First-principles data

According to DFT (PBE), NbMoO5 (Amm2) has a maximum distance from O to its first-shell neighbors of 2.095 Å.
According to DFT (PBEsol), GeSiO4 (P2_1, No. 4) (+1.5% uniaxial strain along [100]) has a maximum distance from O to its first-shell neighbors of 1.755 Å and an average transverse strain of -0.043 %.
At the PBE+D3(BJ) level, TaVO5 (P21/m) (+3.6% biaxial strain in the (001) plane) shows a maximum distance from O to its first-shell neighbors of 2.039 Å and a strain along the (001) plane normal of -3.000 %.
At the DFT (PBE) level, high-temperature clinoenstatite (MgSiO3) (+1% uniaxial strain along [100]) shows a maximum distance from O to its first-shell neighbors of 1.683 Å and an average transverse strain of -0.299 %.
At the DFT (PBEsol) level, YLuSi2O7 (C2) (at 6 GPa) shows a maximum distance from O to its first-shell neighbors of 1.634 Å and a ΔV/V_0 of -3.939 %.
At the DFT (PBEsol) level, Sr3HfTi2O9 (Cmmm, No. 65) (-1% biaxial strain in the (001) plane) shows a maximum distance from O to its first-shell neighbors of 2.029 Å and a strain along the (001) plane normal of 0.546 %.
According to DFT (PBEsol), BaTiO3 (Amm2, No. 38) has a maximum distance from O to its first-shell neighbors of 1.988 Å.
According to DFT (PBEsol), Bi2TaSbO8 (Cm, No. 8) (+0.75% biaxial strain in the (010) plane) has a maximum distance from O to its first-shell neighbors of 2.389 Å and a strain along the (010) plane normal of -0.187 %.
At the DFT (PBEsol) level, AlSi2O6 (C222, No. 21) (-2% biaxial strain in the (001) plane) shows a maximum distance from O to its first-shell neighbors of 1.733 Å and a strain along the (001) plane normal of 2.737 %.
At the DFT (PBEsol) level, ScNbO4 (Pmn2_1, No. 31) (-3% uniaxial strain along [001]) shows a maximum distance from O to its first-shell neighbors of 2.128 Å and an average transverse strain of 0.787 %.
At the DFT (PBE) level, Y2TaNbO8 (C222) (at 6 GPa) shows a maximum distance from O to its first-shell neighbors of 2.135 Å and a ΔV/V_0 of -3.559 %.
At the DFT-LDA level, BaCu3O4 (Cmmm, No. 65) (+1% biaxial strain in the (001) plane) shows a maximum distance from O to its first-shell neighbors of 1.947 Å and a strain along the (001) plane normal of -1.206 %.
According to DFT (PBE), YScO3 (P2/m, No. 10) (+1% biaxial strain in the (001) plane) has a maximum distance from O to its first-shell neighbors of 2.897 Å and a strain along the (001) plane normal of -1.014 %.
At the PBE+D3(BJ) level, AlOCl (Pmmn, No. 59) shows a maximum distance from O to its first-shell neighbors of 1.994 Å.
At the DFT (PBEsol) level, NbTi5O12 (C2/m, No. 12) (-2.4% biaxial strain in the (001) plane) shows a maximum distance from O to its first-shell neighbors of 2.008 Å and a strain along the (001) plane normal of 1.758 %.
At the DFT (PBE) level, HfTiO4 (Pc, No. 7) (+2.4% uniaxial strain along [010]) (remark: doubtful: the result may have an error that comes from the set-up or the analysis) shows a maximum distance from O to its first-shell neighbors of 2.188 Å.
At the DFT (PBE) level, MgCdZn2O4 (Amm2, No. 38) (+1.2% biaxial strain in the (001) plane) shows a maximum distance from O to its first-shell neighbors of 2.261 Å and a strain along the (001) plane normal of -1.165 %.
According to DFT (PBE), monoclinic HfO2 (P21/c) (-1% uniaxial strain along [010]) has a maximum distance from O to its first-shell neighbors of 2.276 Å and an average transverse strain of 0.395 %.
According to DFT (PBEsol), low-temperature 4H-SrMnO3 (+1.5% biaxial strain in the (001) plane) (remark: not the ground state) has a maximum distance from O to its first-shell neighbors of 1.959 Å and a strain along the (001) plane normal of -0.765 %.
At the DFT (PBE) level, TiVO4 (Cmmm) (-2% uniaxial strain along [001]) shows a maximum distance from O to its first-shell neighbors of 2.032 Å and an average transverse strain of 0.642 %.
According to DFT (PBE), WTiO4 (Cmmm, No. 65) (+3% uniaxial strain along [010]) has a maximum distance from O to its first-shell neighbors of 2.093 Å and an average transverse strain of -0.455 %.
At the DFT (PBE) level, Zn2As2O7 (C2/m, No. 12) (+1% biaxial strain in the (100) plane) shows a maximum distance from O to its first-shell neighbors of 1.747 Å and a strain along the (100) plane normal of -1.065 %.
At the DFT-LDA level, GeSi2O6 (C222, No. 21) (-0.5% biaxial strain in the (001) plane) shows a maximum distance from O to its first-shell neighbors of 1.719 Å and a strain along the (001) plane normal of 0.623 %.
At the DFT-LDA level, SrTaNb2O6 (Amm2, No. 38) shows a maximum distance from O to its first-shell neighbors of 2.164 Å.
According to DFT (PBE), Ta2O5 (Cmmm) (-1.6% uniaxial strain along [001]) has a maximum distance from O to its first-shell neighbors of 2.233 Å and an average transverse strain of 0.118 %.
According to r2SCAN meta-GGA, Pb3ZrTi2O9 (Pmm2, No. 25) (+1% biaxial strain in the (010) plane) has a maximum distance from O to its first-shell neighbors of 2.115 Å and a strain along the (010) plane normal of -0.696 %.
At the r2SCAN meta-GGA level, lanarkite-type Pb2MoO5 (+1% uniaxial strain along [010]) shows a maximum distance from O to its first-shell neighbors of 2.318 Å and an average transverse strain of -0.291 %.
At the DFT (PBEsol) level, andalusite (Al2SiO5) (+3% uniaxial strain along [001]) shows a maximum distance from O to its first-shell neighbors of 1.855 Å and an average transverse strain of -0.909 %.
At the DFT-LDA level, HgBa2CuO4 (P4/mmm, No. 123) (remark: doubtful) shows a maximum distance from O to its first-shell neighbors of 1.955 Å.
At the DFT (PBEsol) level, LiMnO2 (Fddd, No. 70) (-0.75% biaxial strain in the (001) plane) shows a maximum distance from O to its first-shell neighbors of 2.333 Å and a strain along the (001) plane normal of 1.024 %.
At the DFT (PBE) level, MgZn3O4 (Pmm2, No. 25) shows a maximum distance from O to its first-shell neighbors of 2.011 Å.
According to r2SCAN meta-GGA, K6Si2O7 (P2_1/c, No. 14) (+3% biaxial strain in the (100) plane) has a maximum distance from O to its first-shell neighbors of 1.692 Å and a strain along the (100) plane normal of -2.427 %.